TiV2MoO8 (space group P-1) by BLYP (remark: doubtful: it includes the strain energy of another functional's geometry) → ΔHf -2.57 eV atom⁻¹